Computed values

formula  symmetry  case  functional  remark  result
hexagonal GST  P-3m1  Hf incorporated on the Sb sublattice (Hf_{Sb}), substituted fraction x = 1/8  optB88-vdW  doubtful: it includes the strain energy of another functional's geometry  ΔE_sub -1.48 eV
fcc La  Fm-3m  (001) surface, 15.3 Å film  DFT-PBEsol  -  surface energy γ 0.82 J m⁻²
orthorhombic CSi2 (110) surface  Imma  slab thickness = 5.1 Å  DFT-PBE  -  conduction band minimum below the vacuum level 4.16 eV
tetragonal H4Pb2CuO4Cl2  P4mm  neutral vacancy on the O sublattice (V_{O}), vs. pure elements, 26 atoms/cell  SevenNet-0 (machine-learned potential)  -  E_f 3.34 eV
monoclinic aluminum tantalate (AlTaO4)  C2/m  -  DFT-PBE  -  closest atom–atom distance 1.823 Å
MnAu4  I4/m  (110) surface, 13.7 Å film  DFT-PBEsol  -  electronic DOS in a window of about ±0.2 eV centered on the Fermi energy 0.381 states/eV per atom; spin polarization ratio near the Fermi energy -24.98 %; highest spin magnetic moment among all atomic sites 3.969 μB
monoclinic silica (SiO2)  C2  B incorporated on the Si sublattice (B_{Si}) (site 1 of 3), substituted fraction x = 1/8  DFT-PBE  -  lattice parameter a 7.501 Å; lattice parameter b 12.01 Å; c-axis length 4.825 Å; mean distance between the dopant and its 4 nearest neighbours 1.475 Å; ΔV_atom/V_atom -6.060 %
RuCu2Al6  P-3m1  (10-10) surface, 3.5 Å film  DFT-PBE  -  workfunction 4.07 eV